- C₃H₅N₂O₄PZn (P2₁/c): r²SCAN+rVV10 O 2p electron count per atom (filled states) 5.1, centroid of the occupied O 2p PDOS (E_VBM = 0) -3.39 eV, N 2p electron count per atom (filled states) 3.7, centroid of the occupied N 2p PDOS (E_VBM = 0) -5.17 eV, H 1s electron count per atom (filled states) 0.6, centroid of the occupied H 1s PDOS (E_VBM = 0) -6.94 eV
- C₁₆H₁₄O₄S (P1̄): r²SCAN+rVV10 C 2p electron count per atom (filled states) 2.7, centroid of the occupied C 2p PDOS (E_VBM = 0) -4.61 eV, H 1s electron count per atom (filled states) 0.7, centroid of the occupied H 1s PDOS (E_VBM = 0) -5.33 eV, O 2p electron count per atom (filled states) 4.6, centroid of the occupied O 2p PDOS (E_VBM = 0) -3.91 eV
- Tl₃UPu₃Te₈ (R3̄m): r²SCAN+rVV10 Pu 6d electron count per atom (filled states) 2.1, Pu 5f electron count per atom (filled states) 5.4, occupied Pu 5f band center relative to the Fermi level -1.00 eV, Te 5s electron count per atom (filled states) 1.6, occupied Te 5s band center relative to the Fermi level -10.72 eV, Te 5p electron count per atom (filled states) 4.3
- KP₇ (Pbcm): r²SCAN+rVV10 K 3p electron count per atom (filled states) 6.0, centroid of the occupied K 3p PDOS (E_VBM = 0) -14.38 eV, P 3p electron count per atom (filled states) 3.4, centroid of the occupied P 3p PDOS (E_VBM = 0) -4.01 eV
- Ir₂MnGa (P4/mmm): DFT (r2SCAN) Ga 4p electron count per atom (filled states) 2.4, occupied Ga 4p band center relative to the Fermi level -4.88 eV
- PdCuAuGa (Pmmm): DFT (r2SCAN) Ga 4s electron count per atom (filled states) 1.3, occupied Ga 4s band center relative to the Fermi level -7.16 eV, Ga 4p electron count per atom (filled states) 2.3, occupied Ga 4p band center relative to the Fermi level -4.50 eV
- Zr₂Ir₂Ga (C2/c): DFT (r2SCAN) Ga 4p electron count per atom (filled states) 2.4, occupied Ga 4p band center relative to the Fermi level -3.35 eV
- CuGaAl₂ (Cmcm): DFT (r2SCAN) Cu 3d electron count per atom (filled states) 9.7, occupied Cu 3d band center relative to the Fermi level -4.32 eV, Ga 4s electron count per atom (filled states) 1.3, occupied Ga 4s band center relative to the Fermi level -5.57 eV, Ga 4p electron count per atom (filled states) 1.9, occupied Ga 4p band center relative to the Fermi level -4.29 eV
- TaFeCoPt (Pmmm): DFT (r2SCAN) Ta 5d electron count per atom (filled states) 4.0, occupied Ta 5d band center relative to the Fermi level -3.66 eV, Fe 3d electron count per atom (filled states) 6.8, occupied Fe 3d band center relative to the Fermi level -2.81 eV, Co 3d electron count per atom (filled states) 7.9, occupied Co 3d band center relative to the Fermi level -2.02 eV
- Tl₂MnHf₂S₆ (C2/m): DFT (r2SCAN) S 3p electron count per atom (filled states) 4.7, centroid of the occupied S 3p PDOS (E_VBM = 0) -2.77 eV
- LaV₂O₆(IO₃) (Pbcm): DFT (r2SCAN) La 5d electron count per atom (filled states) 1.0, centroid of the occupied La 5d PDOS (E_VBM = 0) -2.87 eV, La 4f electron count per atom (filled states) 0.2, centroid of the occupied La 4f PDOS (E_VBM = 0) -1.82 eV, V 3d electron count per atom (filled states) 2.9, centroid of the occupied V 3d PDOS (E_VBM = 0) -3.11 eV
- PbCd₂HfO₆ (R3): DFT (r2SCAN) Pb 6s electron count per atom (filled states) 0.9, centroid of the occupied Pb 6s PDOS (E_VBM = 0) -6.86 eV, Pb 6p electron count per atom (filled states) 0.9, centroid of the occupied Pb 6p PDOS (E_VBM = 0) -3.43 eV, Cd 4d electron count per atom (filled states) 9.9, centroid of the occupied Cd 4d PDOS (E_VBM = 0) -6.20 eV
- Sc₅HfIn₆ (Immm): DFT (r2SCAN) Sc 3d electron count per atom (filled states) 1.9, occupied Sc 3d band center relative to the Fermi level -1.48 eV, Hf 5d electron count per atom (filled states) 3.1, occupied Hf 5d band center relative to the Fermi level -1.89 eV, In 5s electron count per atom (filled states) 1.1, occupied In 5s band center relative to the Fermi level -6.03 eV
- CsTlIBr (R3m): r²SCAN+rVV10 Cs 5p electron count per atom (filled states) 6.0, centroid of the occupied Cs 5p PDOS (E_VBM = 0) -7.46 eV, Tl 6s electron count per atom (filled states) 2.0, centroid of the occupied Tl 6s PDOS (E_VBM = 0) -3.51 eV, Tl 6p electron count per atom (filled states) 0.9, I 5p electron count per atom (filled states) 5.5
- Cs2KCa2Cl7 (I4/mmm): r²SCAN+rVV10 Cs 5p electron count per atom (filled states) 6.0, centroid of the occupied Cs 5p PDOS (E_VBM = 0) -5.96 eV, K 3p electron count per atom (filled states) 6.0, centroid of the occupied K 3p PDOS (E_VBM = 0) -11.81 eV, Cl 3p electron count per atom (filled states) 5.8, centroid of the occupied Cl 3p PDOS (E_VBM = 0) -0.93 eV
- CuSbOS (Pbcm): DFT (r2SCAN) Cu 3d electron count per atom (filled states) 9.7, centroid of the occupied Cu 3d PDOS (E_VBM = 0) -2.36 eV, Sb 5s electron count per atom (filled states) 1.7, centroid of the occupied Sb 5s PDOS (E_VBM = 0) -8.42 eV, Sb 5p electron count per atom (filled states) 1.6, centroid of the occupied Sb 5p PDOS (E_VBM = 0) -5.40 eV
- Ag₂Ru₂O₇ (C2/m): DFT (r2SCAN) Ag 4d electron count per atom (filled states) 9.7, centroid of the occupied Ag 4d PDOS (E_VBM = 0) -2.50 eV, Ru 4d electron count per atom (filled states) 5.5, centroid of the occupied Ru 4d PDOS (E_VBM = 0) -5.40 eV, O 2p electron count per atom (filled states) 4.8, centroid of the occupied O 2p PDOS (E_VBM = 0) -4.47 eV
- TaNb₁₂In₃ (Pmmm): DFT (r2SCAN) Ta 5d electron count per atom (filled states) 3.8, occupied Ta 5d band center relative to the Fermi level -1.80 eV, Nb 4d electron count per atom (filled states) 4.2, occupied Nb 4d band center relative to the Fermi level -1.75 eV, In 5s electron count per atom (filled states) 1.0, occupied In 5s band center relative to the Fermi level -6.46 eV
- Hf₂Ni (I4/mcm): DFT (r2SCAN) Hf 5d electron count per atom (filled states) 3.1, occupied Hf 5d band center relative to the Fermi level -1.76 eV, Ni 3d electron count per atom (filled states) 8.8, occupied Ni 3d band center relative to the Fermi level -2.45 eV
- C₁₈H₁₆N₂O₆ (P1̄): r²SCAN+rVV10 N 2p electron count per atom (filled states) 3.2, centroid of the occupied N 2p PDOS (E_VBM = 0) -4.41 eV
- CsCoPuSe₃ (Cmcm): r²SCAN+rVV10 Cs 5p electron count per atom (filled states) 6.0, occupied Cs 5p band center relative to the Fermi level -8.84 eV, Co 3d electron count per atom (filled states) 7.5, occupied Co 3d band center relative to the Fermi level -2.78 eV, Pu 6d electron count per atom (filled states) 2.3, Pu 5f electron count per atom (filled states) 5.3
- W2TeS3 (P-6m2): r²SCAN+rVV10 S 3p electron count per atom (filled states) 4.3, centroid of the occupied S 3p PDOS (E_VBM = 0) -5.08 eV
- ScPdAuSn (F-43m): DFT (r2SCAN) Sc 3d electron count per atom (filled states) 1.9, occupied Sc 3d band center relative to the Fermi level -2.57 eV, Pd 4d electron count per atom (filled states) 9.4, occupied Pd 4d band center relative to the Fermi level -3.19 eV, Au 5d electron count per atom (filled states) 9.6, occupied Au 5d band center relative to the Fermi level -5.43 eV
- LiAc₂FeO₆ (Fm3̄m): r²SCAN+U Fe 3d electron count per atom (filled states) 5.6, centroid of the occupied Fe 3d PDOS (E_VBM = 0) -5.31 eV, Ac 6d electron count per atom (filled states) 1.0, centroid of the occupied Ac 6d PDOS (E_VBM = 0) -2.43 eV, Ac 5f electron count per atom (filled states) 0.4, centroid of the occupied Ac 5f PDOS (E_VBM = 0) -2.07 eV
- Ta₄Nb₃W₂ (C2/m): DFT (r2SCAN) Ta 5d electron count per atom (filled states) 4.0, occupied Ta 5d band center relative to the Fermi level -1.77 eV, Nb 4d electron count per atom (filled states) 4.3, occupied Nb 4d band center relative to the Fermi level -1.85 eV, W 5d electron count per atom (filled states) 4.9, occupied W 5d band center relative to the Fermi level -2.08 eV
- MgAl₂Ge₂ (P3̄m1): DFT (r2SCAN) Al 3p electron count per atom (filled states) 1.9, occupied Al 3p band center relative to the Fermi level -5.29 eV, Ge 4s electron count per atom (filled states) 1.4, occupied Ge 4s band center relative to the Fermi level -9.00 eV, Ge 4p electron count per atom (filled states) 3.6, occupied Ge 4p band center relative to the Fermi level -3.29 eV
- Y₂Ni₂Al₃ (C2/m): DFT (r2SCAN) Y 4d electron count per atom (filled states) 2.1, occupied Y 4d band center relative to the Fermi level -2.08 eV, Ni 3d electron count per atom (filled states) 8.9, occupied Ni 3d band center relative to the Fermi level -2.14 eV, Al 3p electron count per atom (filled states) 2.4, occupied Al 3p band center relative to the Fermi level -2.98 eV
- La₂ScPt₃Ga₄ (P4̄m2): DFT (r2SCAN) La 5d electron count per atom (filled states) 2.1, occupied La 5d band center relative to the Fermi level -2.43 eV, La 4f electron count per atom (filled states) 0.2, occupied La 4f band center relative to the Fermi level -1.78 eV, Sc 3d electron count per atom (filled states) 1.7, occupied Sc 3d band center relative to the Fermi level -1.72 eV
- Ti2IrPdCu2Al2 (P-4m2): DFT (r2SCAN) Cu 3d electron count per atom (filled states) 9.7, occupied Cu 3d band center relative to the Fermi level -3.46 eV, Al 3p electron count per atom (filled states) 2.7, occupied Al 3p band center relative to the Fermi level -3.55 eV
- Nb₃Rh₂Ir (P4/mmm): DFT (r2SCAN) Nb 4d electron count per atom (filled states) 4.1, occupied Nb 4d band center relative to the Fermi level -2.54 eV, Rh 4d electron count per atom (filled states) 8.2, occupied Rh 4d band center relative to the Fermi level -2.95 eV, Ir 5d electron count per atom (filled states) 7.8, occupied Ir 5d band center relative to the Fermi level -3.30 eV
- FePaOsO₆ (C2/c): r²SCAN+U Fe 3d electron count per atom (filled states) 6.1, centroid of the occupied Fe 3d PDOS (E_VBM = 0) -3.51 eV, Pa 6d electron count per atom (filled states) 1.5, centroid of the occupied Pa 6d PDOS (E_VBM = 0) -5.09 eV, Pa 5f electron count per atom (filled states) 1.5, centroid of the occupied Pa 5f PDOS (E_VBM = 0) -3.16 eV
- TlHg₂UF₆ (Fm3̄m): r²SCAN+U Tl 6s electron count per atom (filled states) 1.9, centroid of the occupied Tl 6s PDOS (E_VBM = 0) -2.79 eV, Tl 6p electron count per atom (filled states) 0.4, centroid of the occupied Tl 6p PDOS (E_VBM = 0) -3.22 eV, Hg 5d electron count per atom (filled states) 10, centroid of the occupied Hg 5d PDOS (E_VBM = 0) -3.73 eV